First-principles data

B$_2$V$_3$ [P4/mbm], copper atom occupying a vanadium lattice site (6-fold site), 8.33% Cu-doped; DFT (r2SCAN); near-Fermi-level density of states (DOS, window half-width ≈ 0.4 eV) 0.472 states/eV per atom
Rh2WO6 [P42/mnm], (001) surface, 13.5 Å film; rMS-RPBEl (remark: doubtful: it includes the strain energy of another functional's geometry); surface energy σ 1.27 J m-2
BiO$_4$Te [P1], lead atom occupying a bismuth lattice site (site 3 of 3), 1 of 8 replaced; DFT (r2SCAN); largest on-site spin moment 0.175 μ_B
F$_6$ScW [Fm-3m], neutral missing tungsten atom, 32-atom host supercell, chemical potentials taken from the elemental phases; DFT (r2SCAN); E$_{form}$ -1.05 eV
Co$_5$Pt$_4$ [I4/mmm], (110) facet, 11.1 Å thin film; hybrid DFT (HSE06) (remark: doubtful: the cells may be in different spin or electronic states, so their differences needn't come from the stated change); magnetic moment per atom 1.37 μB/atom
Au$_2$Se$_4$SnSr [I222], (010) facet, 11.8 Å thin film; DFT (PBEsol); computed E$_g$ 0.82 eV
aluminum [I4/mmm], substitutional antimony, 1 of 36 replaced; r2SCAN+SOC; ΔE$_{sub}$ 1.28 eV
Zr4RuRh [P4/mmm], (101) surface, 9.4 Å film; hybrid DFT (HSE06); near-Fermi-level density of states (DOS, window half-width ≈ 0.2 eV) 0.640 states/eV per atom
Mo6PtGa [Pm-3], neutral Ga vacancy, 32-atom cell; DFT (PBEsol); near-Fermi-level density of states (DOS, window half-width ≈ 0.4 eV) 0.794 states/eV per atom
B$_3$Ru$_2$ [P6$_3$/mmc], gallium atom occupying a boron lattice site (6-fold site), 1 of 24 replaced; r2SCAN+D3(BJ); near-Fermi-level density of states (DOS, window half-width ≈ 0.4 eV) 0.222 states/eV per atom
Cu$_5$Pd$_5$Y$_2$ [Pmmm], platinum atom occupying a palladium lattice site (next to 4 Cu, 5 Pd and 3 Y), 1 of 10 replaced; r2SCAN+rVV10; ΔE$_{sub}$ -0.36 eV
WMo3 [Fm-3m], Mn substituting for Mo (next to 8 Mo), 1 in 24; hybrid DFT (HSE06) (remark: doubtful: the moment doesn't fit the electron count, so bands are partly filled on this k-mesh); net spin magnetisation per cell 2.75 μ_B; largest on-site spin moment 3.857 μ_B
AsGaIn$_3$Sb$_3$ [Pm]; HISS+SOC; volume per atom 32.8 Å³/atom
CrP$_2$Ru [Pmc2$_1$]; DFT (r2SCAN); unit-cell edge length a 3.039 angstrom; unit-cell parameter b 6.103 angstrom; c-axis length 5.446 angstrom; mass per unit volume 7.068 g/cm3; ⟨d$_{NN}$⟩ 2.297 angstrom; closest atom–atom distance 2.269 angstrom
BiCsN [C2/m], (110) facet, 9.2 Å thin film; r2SCAN+SOC; workfunction 1.93 eV
La3Cr2N6 [I4/mmm], (101) surface, 3.7 Å film; DFT (PBEsol) (remark: doubtful); largest on-site spin moment 1.173 μ_B
NiRuScSi$_2$ [I-4m2], neutral missing ruthenium atom, 25-atom host supercell, chemical potentials taken from the elemental phases; r2SCAN+rVV10; E$_{form}$ 1.68 eV
RuSi$_2$Zr$_6$ [P-62m]; PET-MAD-S 1.6 (machine-learned potential); volume per atom 19.9 Å³/atom
CuGa$_2$Ti$_6$ [P-62m]; r2SCAN+SOC; volume per atom 16.1 Å³/atom
GaPdY$_2$ [P4/mmm], silicon atom occupying a gallium lattice site, 1 of 8 replaced; DFT (r2SCAN); unit-cell edge length a 3.503 angstrom; c-axis length 7.202 angstrom; mean distance between the dopant and its 8 nearest neighbours 3.057 angstrom; relative variation of the volume per atom -0.289 %
Cl$_6$InNiRb [P312], (11-20) facet, 12.7 Å thin film; r2SCAN+rVV10; largest on-site spin moment 1.631 μ_B
stannite copper zinc germanium sulfide, vanadium atom occupying a germanium lattice site, 1 of 4 replaced; PBEsol+DMFT; largest persistent d-electron local moment in the paramagnet 1.333 μ_B; maximum equal-time d-shell moment 2.052 μ_B
AlCo$_6$Fe$_5$ [Immm]; DFT (PBEsol); polycrystalline longitudinal elastic wave velocity v$_l$ 6.526 km/s; transverse sound velocity v$_t$ of the polycrystalline aggregate 3.585 km/s; Debye temperature from elastic wave velocities 534.2 K
Mo$_3$SSe$_4$Te [Cm]; rev-vdW-DF2 (remark: doubtful); conduction-band effective mass 0.60 m_e
GaIn$_2$Zr [I4/mmm], (100) facet, 6.1 Å thin film; DFT (PBEsol); surface energy σ 1.39 J m-2
KCuH2 [C2/m]; hybrid DFT (HSE06); computed largest eigenvalue gap in the neighborhood of the Fermi level 2.227 eV; computed E$_{LUMO}$ − E$_{HOMO}$ 2.227 eV
AlCuSeTe [Cc]; MACE-MPA-0+D3(BJ) (machine-learned potential); K$_0$ 63 GPa
ordered Ga$_{0.5}$Al$_{0.5}$As [Imm2], (100) facet, 7.4 Å thin film; DFT (r2SCAN); ⟨d$_{NN}$⟩ 2.588 angstrom; film thickness (nucleus to nucleus) 7.172 angstrom; closest atom–atom distance 2.578 angstrom
Ag$_2$PdY$_3$ [P4/mmm], (110) facet, 10.0 Å thin film; vdW-DF3-opt2; computed E$_g$ 0.00 eV
rhodium(III) bromide [C2/m], nanosheet, 3L; HISS; conduction-band effective mass 2.60 m_e
SrCa5Se6 [P-62m]; DFT (r2SCAN); conduction-band effective mass 0.53 m_e
Bi$_2$CdCs$_2$Mg [P-4m2], neutral missing cesium atom, 24 atoms/cell; DFT (r2SCAN); computed largest eigenvalue gap in the neighborhood of the Fermi level 0.325 eV; computed E$_{LUMO}$ − E$_{HOMO}$ 0.000 eV